First-principles data

rhombohedral YPd$_{2}$Be$_{3}$ (R$\bar{3}$m, rhombohedral) was studied in DFT (PBEsol), where its magnetic moment equals 0.0 μB/atom. trigonal Rb-K-Ga-Sn compound RbK7GaSn (P3m1, No. 156) was studied in r2SCAN meta-GGA, where its magnetic moment equals 0.1 μB/atom. Within r2SCAN meta-GGA, tetragonal Ca$_{2}$ZnGe$_{2}$ (P4/mbm, tetragonal) is found to have a magnetic moment of 0.1 μB/atom. Within r2SCAN+rVV10, trigonal Na$_{10}$Ba$_{2}$O$_{7}$ (P$\bar{3}$m1, trigonal) is found to have a magnetic moment of 0.0 μB/atom. orthorhombic Li$_{2}$NiRuAs$_{2}$ (Pmc2$_{1}$, orthorhombic) was studied in r2SCAN meta-GGA, where its magnetic moment equals 0.0 μB/atom. triclinic ScCr$_{3}$Se$_{4}$S$_{2}$ (P$\bar{1}$, triclinic) was studied in r2SCAN meta-GGA, where its magnetic moment equals 0.9 μB/atom. orthorhombic Li$_{2}$BeF$_{4}$ (Pnma, orthorhombic) was studied in r2SCAN+rVV10, where its magnetic moment equals 0.0 μB/atom. monoclinic Sr$_{3}$Al$_{2}$Ge$_{4}$ (C2/m, monoclinic) was studied in r2SCAN meta-GGA, where its magnetic moment equals 0.0 μB/atom. Within r2SCAN+D4, monoclinic CuScCl$_{4}$ (P2/c, monoclinic) is found to have a magnetic moment of 0.0 μB/atom. orthorhombic RbPd$_{2}$As$_{2}$ (Cmcm, orthorhombic) was studied in r2SCAN+rVV10, where its magnetic moment equals 0.0 μB/atom. A-type Y2O3 (P-3m1) was studied in r2SCAN meta-GGA, where its magnetic moment equals 0.0 μB/atom. Within r2SCAN meta-GGA, trigonal LuCuSe$_{2}$ (P3m1, trigonal) is found to have a magnetic moment of 0.0 μB/atom.